DFT results

| formula | symmetry | case | functional | remark | result |
|---|---|---|---|---|---|
| BaB2GeO6 | R-3 | P substituting for O, 1 in 24 | hybrid DFT (HSE06) | - | ΔE_sub 6.88 eV |
| TaMnIrRh | I-4m2 | neutral Rh-on-Ir antisite, 32-atom cell, from the pure elements | hybrid DFT (HSE06) | doubtful: it includes the strain energy of another functional's geometry | defect formation enthalpy ΔH_f 0.05 eV |